{"formula": "ZnS with 50% cation-site Mg doping in the layered-hexagonal (h-BN-type) phase, layers held planar", "case": "stress-free, one quasi-random Zn24Mg24S48 cell", "xc": "r²SCAN+rVV10", "mean atomic charge of Zn from Bader analysis [e]": 1.01, "mean atomic charge of Mg from Bader analysis [e]": 1.69, "mean atomic charge of S from Bader analysis [e]": -1.35}
{"formula": "amorphous In-Ga-O with In:Ga = 1:1", "case": "O vacancy (charge +1; the missing O was bonded to 1 In and 2 Ga; nearest metals Ga at 1.6 Å, In at 2.1 Å, Ga at 2.8 Å, In at 3.4 Å and Ga at 3.5 Å)", "xc": "HSE06 on r²SCAN geometries", "remark": "not checked against measurements; a learned potential made the glass", "rms width of the whole ESR spectrum from In, Ga and H hyperfine coupling [mT]": 112.5, "standard deviation σ of the entire In, Ga and H hyperfine pattern in ESR after removing the nucleus with the largest contribution [mT]": 59.4, "effective fraction of the ~180-atom cell over which the spin is delocalised (participation ratio)": 0.040}
{"formula": "4H-silicon carbide", "case": "Ru at an interstitial site (Ru(i)), net spin 0 μB at charge 0 and 1 μB at charge -1", "xc": "r2SCAN", "remark": "one charge is never the lowest (negative U)", "ΔQ (0/-1) [amu^½ Å]": 3.44, "largest atomic displacement between the 0 and -1 charge states [Å]": 0.40}
{"formula": "amorphous In-Ga-Zn oxide (In:Ga:Zn = 2:3:1)", "case": "13 O atoms (those within 4 Å of the defect) at an O vacancy (charge 0; the missing O was bonded to 1 In and 2 Ga; nearest metals In at 1.6 Å, Ga at 1.8 Å, Ga at 2.1 Å, In at 2.9 Å and In at 3.6 Å)", "xc": "r2SCAN", "remark": "not checked against measurements; a learned potential made the glass", "mean initial-state O 1s core-level shift (CLS) in binding energy vs. the same atoms without the defect [eV]": 0.03}
{"formula": "gaseous InMe(OtBu)", "case": "name: (tert-butoxo)(methyl)indium", "xc": "binary-encounter-Bethe (BEB) theory on G0W0 levels//ωB97X-D3(BJ)", "remark": "this method missed its lab check", "maximum total electron-impact ionization cross section [Å²]": 21.9}
{"formula": "β-Si3N4(0001) slab terminated by 6.0 NH2 and 6.0 NH per square nanometer of surface", "case": "Hf atom (in a molecule with no bond to the surface; bonded to 4 N) of intact adsorbed Hf(NMe2)4, coverage 0.67 per nm²", "xc": "r²SCAN on r²SCAN+rVV10 geometries", "ground-state Bader charge of Hf [e]": 2.31, "Bader charge of Hf with the core hole (hole charge included) [e]": 2.30, "adsorbate's uptake of Bader electrons in response to core ionisation (overstates the charge transfer)": 0.06}
{"formula": "ZnSe (zinc selenide)", "sg": "No. 216", "case": "Cu on Zn's site at the perfect screw dislocation, Burgers vector 1/2⟨110⟩, line along ⟨110⟩, lowest core structure found, one defect per 16.0 Å of line", "xc": "r2SCAN", "dNN(Cu), bulk, q = -1 [Å]": 2.41, "Löwdin charge of Cu in the bulk, charge state -1 [e]": 0.65}
{"formula": "a-InGaZnO4 with interstitial O", "case": "at a site where it rests at charge 0 as a peroxide ion, with O bonded to Ga at 1.86 Å, Ga at 2.25 Å, and O bonded to Zn at 1.92 Å, Fermi level at the conduction band minimum, against ½O2", "xc": "HISS", "remark": "a learned potential made the glass; not checked against measurements, and a related check on crystals missed; one site in one model", "formation energy in charge state -2 [eV]": -2.53}
{"formula": "amorphous Ga-Zn-O with Ga:Zn = 1:5", "case": "Ga atom (bonded to 4 O at 1.83 to 1.89 Å), defect-free, quenched sample 3", "xc": "r2SCAN", "remark": "such values missed their lab check; a learned potential made the glass", "⁷¹Ga quadrupole coupling constant (C_Q) [MHz]": -12.7, "EFG tensor asymmetry": 0.38}
{"formula": "(10-10) surface of AlN with one NH2 group bound to each outermost aluminum atom and one hydrogen atom to each outermost nitrogen atom", "case": "C atom (in C5H5Mg; bonded to H, 2 C and Mg; one of 3 alike) of the adsorbed product of the step N-H* + MgCp2 → N-Mg(C5H5)* + CpH, coverage 1.08 per nm²", "xc": "r²SCAN ΔSCF on r²SCAN+rVV10 geometries", "remark": "not checked against measurements; the product may have lower forms", "carbon 1s core-electron binding energy shift (ΔCEBE) relative to the C site bonded to H, 2 C and Mg in a free magnesocene molecule [eV]": -1.46, "initial-state effect on the C 1s BE shift relative to the C atom bonded to H, 2 C and Mg in MgCp2 vapor [eV]": -0.43, "screening-induced part of the C 1s core-level shift relative to the C bonded to H, 2 C and Mg in free MgCp2 molecules [eV]": -1.03}
{"formula": "hexagonal lanthanum oxide", "case": "Si substituting for La neighboring a vacancy on the O sublattice (Si(La)–V(O)), charge +1, on the O site with 4 La at 2.37 to 2.45 Å, atom: O with 1 Si at 1.71 Å and 3 La at 2.57 to 2.68 Å, 1.7 Å from the defect", "xc": "HSE06 ΔSCF on r²SCAN geometries", "remark": "such values missed their lab check", "O 1s XPS chemical shift vs. the equivalent site in the defect-free crystal [eV]": 0.73, "O 1s core-level binding energy shift relative to the average over O sites in the perfect crystal [eV]": 0.86}
{"formula": "migration of fluorine in the plane of the coincidence interface between Rh(111) and the N-terminated (111) face of TiN", "case": "matched at 16:13 surface cells, rotated by 13.9°, TiN strained by -0.4% and -0.4%", "xc": "PBEsol", "remark": "the same calculation in r2SCAN missed its lab check; an idealized interface", "energy difference between substitutional F and the most stable state of F there [eV]": 0.00, "excess energy of the F_Rh–V_Rh defect complex over the most favorable F state there [eV]": 0.28}
{"formula": "formation of MoO* and H2O* from MoO(OH)* and H* on Si-terminated MoSi2(10-11) (hexagonal phase)", "xc": "optB88-vdW//rev-vdW-DF2", "remark": "the same calculation in rev-vdW-DF2 missed its lab check; the saddle is only one stage's, and another may be higher; the barrier may be far too high, as the path may not begin at the reactant's lowest pose; DFT didn't follow the whole path", "activation energy Ea (reference: reactants adsorbed separately) [eV]": 2.07}
{"formula": "CH2CHNCCH2(ads) → CH2CNCCH2(ads) + H(ads) on CoSi2(110) with mixed Co/Si termination", "xc": "r²SCAN+rVV10//rev-vdW-DF2", "remark": "not checked against measurements; the surface itself rearranges", "reaction energy at infinite separation of the adsorbed species [eV]": 0.08}
{"formula": "hydroxylated w-ZnO(0001) with a bridging OH coverage of 5.6 nm⁻²", "case": "surface Zn atom (bonded to 4 O; 1.3 Å below the adsorbate-free surface's top heavy atom; one of 3 alike) beside reacted ZnEt2 (split into C2H5Zn (on O) and C2H5 (on Zn)), coverage 0.92 per nm²", "xc": "r²SCAN+rVV10", "remark": "the slab has an unscreened polarization field; other products may be lower", "length of the shortest zinc–oxygen bond [Å]": 1.95, "Zn-O bond length (max) [Å]": 2.12}
{"formula": "substitutional yttrium (Y_Hf) near the interface in an amorphous HfO2-on-SiO2 stack, both layers amorphous", "case": "0.1 Å into the amorphous HfO2 from interface 2, at a site bonded to 7 O, Fermi level at the VBM of amorphous HfO2, against hcp Y and hcp Hf", "xc": "HSE06", "remark": "one site in one model; a hybrid's energy for a metal is a doubtful reference; not checked against measurements", "defect formation energy in charge state -1 [eV]": 2.80}
{"formula": "TS for Ta-O bond breaking by H2O in the TaO(OH)2-OTaO(OH)2 cluster model of Ta2O5, in water", "case": "6 further explicit waters, in pure water, hydrolysis; at this point: Ta-O breaks", "xc": "ωB97M-V/SMD//B3LYP-D4", "Wiberg bond index (WBI) for the Ta-O bond to the departing group": 0.07, "central Ta atomic charge (IAO) [e]": 1.94, "IAO charge on the leaving O [e]": -0.83}
{"formula": "an O dangling bond (backed by two Al) with Cl in place of the O near the interface of amorphous Al2O3 on monolayer MoS2", "case": "2.0 Å into the amorphous Al2O3 from interface 2", "xc": "HSE06+D3(BJ)", "remark": "one site in one model; shallow levels aren't counted", "stable charge state across the band gap of monolayer MoS2 [e]": 0.00}
{"formula": "ligand substitution [Ti(H2O)6]³⁺ + HPO4²⁻ → [Ti(H2PO4)(OH)(H2O)4]⁺ + H2O in water", "case": "ligand, in any protonation state: phosphate", "xc": "r²SCAN-D4/SMD//B3LYP-D4 with no outer waters", "remark": "the same calculation in ωB97M-V/SMD missed its lab check; the method's mean absolute error on like measurements is 10.1 log units", "log10 of the stability constant at 25 °C": 27.2}
{"formula": "TiC (titanium carbide)", "sg": "No. 225", "case": "Ga diffusing by the vacancy mechanism, on C's site, paired with a vacancy of C", "xc": "PBEsol on r²SCAN geometries", "remark": "not checked against measurements", "impurity–vacancy binding energy (positive if attractive) [eV]": 0.08}
{"formula": "substitutional defect Mg_S in an unsupported 2H-WS2 sheet one monolayer thick", "xc": "HSE06", "remark": "such sites, shapes and spins missed their lab check", "total spin magnetization for charge state 0 [μB]": 2, "dNN(Mg–W), q = 0 [Å]": 2.80, "net atomic charge of Mg from Bader analysis, charge state 0 [e]": 1.52, "total spin magnetization for charge state -1 [μB]": 1, "dNN(Mg–W), q = -1 [Å]": 2.71, "net atomic charge of Mg from Bader analysis, charge state -1 [e]": 1.50}
{"formula": "NiAl (nickel monoaluminide)", "sg": "No. 221", "case": "randomly placed Mo atoms on Ni sites, 2.8 per 100 lattice sites, or 6% of the Ni sites", "xc": "LDA on PBEsol geometries", "electronic density of states at the Fermi energy, N(EF) [states/(eV atom)]": 0.42}
{"formula": "N2O on the 2×1 Ge(100) surface, each dimer half OH- and half H-terminated, with the OH ends all on one side of the row", "case": "coverage 0.78 per nm², intact", "xc": "r²SCAN+rVV10", "remark": "at best metastable, as a reacted form is lower in r2SCAN+rVV10", "surface distortion energy [eV]": 0.06, "adsorbate deformation energy [eV]": 0.00, "interaction energy between the deformed adsorbate and the deformed surface [eV]": -0.36, "dispersion component of the adsorption energy from the nonlocal correlation functional [eV]": -0.14, "ZPE change on adsorption [eV]": 0.02, "highest harmonic wavenumber of the adsorbate [1/cm]": 2351}
{"formula": "amorphous In-Zn-O with In:Zn = 5:1", "case": "O atom (bonded to 4 In; 3.38 Å from the defect) (the lower in shift of 2 such) at interstitial H (charge +1; as a hydroxyl; nearest metals Zn at 2.4 Å, In at 2.6 Å, In at 2.7 Å, In at 3.0 Å and In at 3.1 Å)", "xc": "r2SCAN", "remark": "not checked against measurements; a learned potential made the glass; without the cell's charged background, about 0.2 eV higher per unit of positive charge; with the core hole its sign may differ", "initial-state ΔBE(O 1s) vs. the O mean in the defect-free film [eV]": 0.14, "defect-induced initial-state shift in the O 1s binding energy of the same atom [eV]": 0.06}
{"formula": "hexagonal boron nitride", "case": "Si substituting for B neighboring a vacancy on the B sublattice (Si(B)–V(B)), at the measured lattice, charge -3, spin 1/2, about C1 symmetry, nucleus: Si with 3 N at 1.69 to 1.80 Å, part of the defect and with the most spin", "xc": "HSE06", "Voronoi atomic spin population ρ [electrons]": 0.553, "PAW-sphere s spin population of the atom [electrons]": 0.080, "p contribution to the site's PAW-sphere spin magnetisation [electrons]": 0.169, "d contribution to the site's PAW-sphere spin magnetisation [electrons]": 0.016}
{"formula": "Cu", "sg": "Fm-3m", "case": "free-standing 1.14 nm thick (110) film, 9 atomic layers, with 5.5 Cl atoms/nm² adsorbed in an ordered layer on the top face, 300 K, current along [001]", "xc": "r2SCAN", "remark": "not checked against measurements", "G_ball/W (ΔEF = -0.2 eV) [G₀/nm]": 10.7, "G_ball/W (ΔEF = -0.1 eV) [G₀/nm]": 11.1, "G_ball/W (ΔEF = +0.1 eV) [G₀/nm]": 11.7, "G_ball/W (ΔEF = +0.2 eV) [G₀/nm]": 11.5}
{"formula": "amorphous phase of In-Ga-Zn-O with 3:1:1 cation stoichiometry", "case": "O atom (bonded to 1 In and 3 Zn; to 1 In and 2 Zn without the defect; 3.20 Å from the defect) at an O vacancy holding one H (charge -1; as H on metal; the missing O was bonded to 2 In and 2 Zn; nearest metals Zn at 1.7 Å, In at 2.2 Å, Zn at 2.3 Å, In at 2.6 Å and Zn at 3.7 Å)", "xc": "LAK on r²SCAN geometries", "remark": "such values missed their lab check; a learned potential made the glass; it may ionize in a larger cell; metals trap two of the electrons, and in HSE06 such forms are almost never as stable as charge +1", "¹⁷O QCC (C_Q) [MHz]": -2.31}
{"formula": "reactant complex of the gas-phase protolysis Pt(CH3)2(cod) + CH3CH(CH3)OH → Pt(CH3CH(CH3)O)(CH3)(cod) + CH4", "case": "singlet; cod: 1,5-cyclooctadiene", "xc": "PBE0-D3(BJ)//ωB97X-D3(BJ)", "remark": "not checked against measurements", "relative enthalpy ΔH at 298 K (isolated reactants taken as zero) [kJ/mol]": -29.5}
{"formula": "Si(CH3)3(N(C(CH3)(NCH3))(CH3))(ads) → Si(CH3)2(N(C(CH3)(NCH3))(CH3))(ads) + CH3(ads) on Ni(111)", "xc": "rev-vdW-DF2", "Si-C bond length in the transition state (breaking bond) [Å]": 2.00, "abs(ν_imag) at the TS, rigid slab [1/cm]": 141, "net QTAIM charge on the adsorbate in the transition state [e]": -0.20, "zero-point energy correction to the forward activation energy [eV]": -0.04}
{"formula": "one O2 molecule on suspended graphene containing a double vacancy whose 4 edge atoms are replaced by N", "xc": "HSE06-D3(BJ) on r²SCAN+rVV10 geometries", "remark": "r2SCAN+rVV10 missed its lab check on the few such cases measured; the molecule can also react with the sheet", "energy of physisorption (negative if energetically favourable) [eV]": -0.110}
{"formula": "BCl3 adsorbed on bare amorphous HfO2", "case": "coverage 0.84 per nm², intact", "xc": "HSE06-D3//r²SCAN+rVV10", "remark": "not checked against measurements; one small patch, and a learned potential made the glass; at best metastable, as a reacted form is lower in r2SCAN+rVV10", "binding energy to the surface (negative if bound) [eV]": -2.40}
{"formula": "HF-mediated Ga–N bond scission in the GaN model cluster Ga(OH)F(H2O)-NHGa(OH)2(H2O) in water", "case": "3 further explicit waters, etchant at 1 mol/L, a path on which the metal first binds the new group", "xc": "r²SCAN-D4/SMD//B3LYP-D4", "remark": "this method missed its lab check; includes the metal's uptake of water; the metal may hold too few waters; forms with a further bridge, which can be much lower, were left out", "G_rel of the reactant complex (RC) at 25 °C, with the infinitely separated reactants set to zero [kJ/mol]": -18.1, "free energy of the Ga–F bond-forming transition state TS1 relative to the isolated reactants at 25 °C [kJ/mol]": -6.5, "intermediate free energy referenced to the free reactants (bond not yet broken, entering group other than water bonded to the metal, 25 °C) [kJ/mol]": -36.4, "Gibbs energy of the Ga–N cleavage transition state (TS2) at 25 °C measured from the reactants at infinite separation [kJ/mol]": 29.7, "product-complex free energy at 25 °C, referenced to the free reactants [kJ/mol]": -43.4}